At the r²SCAN+rVV10 on rev-vdW-DF2 geometries level, an ordered monolayer of the carboxylic acid C7H6O2 (R-COOH → RCOO* + ½ H2, R = phenyl) on bare Co(0001) (4.76 molecules per nm², 2 per cell) (remark: not checked against measurements; uncertain by about 0.2 μB) shows a coating-induced spin moment change of the ferromagnetic slab of 0.2 μB per molecule.